compound, symmetry, theory, result
chalcopyrite AlCuSe2, -, Boltzmann equation in the hybrid HSE06, "coherence fraction κ_C/κ_L at 300 K (HSE06, BTE) 2.20 %; κ_L,max/κ_L,min at 300 K (HSE06, BTE) 1.12; lowest principal lattice thermal conductivity κ_lat at T = 300 K with the HSE06 hybrid functional 5.18 W m⁻¹ K⁻¹; mean relative phonon linewidth at 300 K (BTE, HSE06) 1.96 %; direction-averaged lattice thermal conductivity κ_lat at 300 K from the HSE06 phonon BTE 5.39 W m⁻¹ K⁻¹"
VO, Pmmn, Boltzmann equation in the hybrid HSE06, "coherence fraction κ_C/κ_L at 300 K (HSE06, BTE) 0.19 %; mean relative phonon linewidth at 300 K (HSE06) 0.6 %"
AlCuSeS, I212121, Boltzmann equation in the hybrid HSE06, "coherence fraction κ_C/κ_L at 300 K (HSE06, BTE) 2.56 %; lattice thermal conductivity anisotropy κ_max/κ_min at 300 K (HSE06) 1.1; lowest principal lattice thermal conductivity κ_lat at T = 300 K with the HSE06 hybrid functional 4.63 W m⁻¹ K⁻¹; mean relative phonon linewidth at 300 K (HSE06) 2.9 %; direction-averaged lattice thermal conductivity κ_lat at 300 K from the HSE06 phonon BTE 4.91 W m⁻¹ K⁻¹"
ilmenite-type TiMnO3, -, Boltzmann equation in the hybrid HSE06, "coherence fraction κ_C/κ_L at 300 K (HSE06, BTE) 7.60 %; mean relative phonon linewidth at 300 K (HSE06) 2.9 %"
TaGaSr2O6, I4/m, Boltzmann equation in the hybrid HSE06, "coherence fraction κ_C/κ_L at 300 K (HSE06, BTE) 14.00 %; κ_L,max/κ_L,min at 300 K (HSE06, BTE) 1.24; lattice thermal conductivity along the least conductive direction at 300 K (BTE, HSE06) 3.75 W m⁻¹ K⁻¹; mean relative phonon linewidth at 300 K (BTE, HSE06) 3.40 %; HSE06 lattice thermal conductivity κ_lat at 300 K, averaged over x, y and z 4.1 W m⁻¹ K⁻¹"
Sc2O2Se, P63/mmc, Boltzmann equation in the hybrid HSE06, "coherence fraction κ_C/κ_L at 300 K (HSE06, BTE) 1.90 %; κ_L,max/κ_L,min at 300 K (HSE06, BTE) 1.05; lowest principal lattice thermal conductivity κ_lat at T = 300 K with the HSE06 hybrid functional 12.41 W m⁻¹ K⁻¹; mean relative phonon linewidth at 300 K (BTE, HSE06) 1.38 %; direction-averaged lattice thermal conductivity κ_lat at 300 K from the HSE06 phonon BTE 12.80 W m⁻¹ K⁻¹"
Mg2BaSi2O7, C2/c, Boltzmann equation in the hybrid HSE06, "coherence fraction κ_C/κ_L at 300 K (HSE06, BTE) 43.04 %; mean relative phonon linewidth at 300 K (HSE06) 3.4 %"
FeSi-type RuSi, P213, Boltzmann equation in the hybrid HSE06, "coherence fraction κ_C/κ_L at 300 K (HSE06, BTE) 0.49 %; κ_L,max/κ_L,min at 300 K (HSE06, BTE) 1.00; lattice thermal conductivity along the least conductive direction at 300 K (BTE, HSE06) 19.63 W m⁻¹ K⁻¹; mean relative phonon linewidth at 300 K (HSE06) 0.5 %; direction-averaged lattice thermal conductivity κ_lat at 300 K from the HSE06 phonon BTE 19.63 W m⁻¹ K⁻¹"
CaAlSiO4F, C2/c, Boltzmann equation in the hybrid HSE06, "coherence fraction κ_C/κ_L at 300 K (HSE06, BTE) 9.29 %; κ_L,max/κ_L,min at 300 K (HSE06, BTE) 1.66; lattice thermal conductivity along the least conductive direction at 300 K (BTE, HSE06) 5.43 W m⁻¹ K⁻¹; mean relative phonon linewidth at 300 K (BTE, HSE06) 1.89 %; direction-averaged lattice thermal conductivity κ_lat at 300 K from the HSE06 phonon BTE 7.10 W m⁻¹ K⁻¹; orientation-averaged phonon thermal conductivity at 300 K for a crystallite size of 20 nm, calculated with the HSE06 hybrid functional 3.94 W m⁻¹ K⁻¹"
In2CuSe3I, Cm, Boltzmann equation in the hybrid HSE06, "coherence fraction κ_C/κ_L at 300 K (HSE06, BTE) 2.96 %; κ_L,max/κ_L,min at 300 K (HSE06, BTE) 2.21; lattice thermal conductivity along the least conductive direction at 300 K (BTE, HSE06) 1.63 W m⁻¹ K⁻¹; mean relative phonon linewidth at 300 K (BTE, HSE06) 2.92 %; HSE06 lattice thermal conductivity κ_lat at 300 K, averaged over x, y and z 2.45 W m⁻¹ K⁻¹"
Mg3BaGeN4, Cm, Boltzmann equation in the hybrid HSE06, "coherence fraction κ_C/κ_L at 300 K (HSE06, BTE) 3.07 %; κ_L,max/κ_L,min at 300 K (HSE06, BTE) 2.15; lattice thermal conductivity along the least conductive direction at 300 K (BTE, HSE06) 4.79 W m⁻¹ K⁻¹; mean relative phonon linewidth at 300 K (BTE, HSE06) 1.35 %; HSE06 lattice thermal conductivity κ_lat at 300 K, averaged over x, y and z 7 W m⁻¹ K⁻¹"
ZrCuCsS3, Cmcm, Boltzmann equation in the hybrid HSE06, "coherence fraction κ_C/κ_L at 300 K (HSE06, BTE) 8.54 %; κ_L,max/κ_L,min at 300 K (HSE06, BTE) 4.45; lattice thermal conductivity along the least conductive direction at 300 K (BTE, HSE06) 0.78 W m⁻¹ K⁻¹; mean relative phonon linewidth at 300 K (BTE, HSE06) 3.64 %; HSE06 lattice thermal conductivity κ_lat at 300 K, averaged over x, y and z 2.28 W m⁻¹ K⁻¹"